[HSEsol] β-potassium borohydride: computed energy gap = 7.17 eV
[revPBE] omeiite (OsAs2) (Pnnm, No. 58): computed energy gap = 0.57 eV; vs experiment: optical gap 0.9 eV (300 K, direct)
[GLLB-SC] tetragonal strontium molybdate, geometry: r2SCAN: computed energy gap = 6.00 eV
[HLE17] CuNb3O8 (P21/c, No. 14), geometry: r2SCAN: computed energy gap = 0.84 eV; vs experiment: band gap 1.3 eV (300 K)
[RPBE] bismuth thiophosphate (BiPS4) (Ibca, No. 73) (remark: it relaxed far from the starting structure): computed energy gap = 1.98 eV
[BLYP] tantalum trichloride (TaCl3) (C2/m, No. 12) (remark: it relaxed far from the starting structure): computed energy gap = 0.38 eV
[rev-vdW-DF2] cubic zirconium tungstate (P213, No. 198): computed energy gap = 3.64 eV; vs experiment: band gap 4.0 eV (powder)
[HSE06+D3] half-Heusler MnNiSb (F-43m): computed energy gap = 0.00 eV; vs experiment: band gap 0 eV (C1_b half-Heusler, metallic, no gap)
[AM05] NaIn(TeO3)2 (Pbca, No. 61): computed energy gap = 3.06 eV
[HSEsol] NH6AsO4 (I-42d): computed energy gap = 6.41 eV
[PBEsol] ZrSe3 (P21/m): computed energy gap = 0.00 eV; vs experiment: optical gap 1.2 eV (ZrSe3 type, optical absorption)
[r²SCANh] SrHI3O9 (P21/c, No. 14): computed energy gap = 4.54 eV
[OFR2] TiNiSb (F-43m): computed energy gap = 0.00 eV
[DD-r²SCANH] geikielite (magnesium titanate) (R-3, No. 148), geometry: r2SCAN: computed energy gap = 6.18 eV; vs experiment: band gap 3.7 eV (geikielite)
[r2SCAN] Ba2V4Te3O18 (C2/c): computed energy gap = 3.20 eV
[r²SCANh] silver pyrovanadate (Ag4V2O7) (Pbca, No. 61), geometry: r2SCAN: computed energy gap = 2.48 eV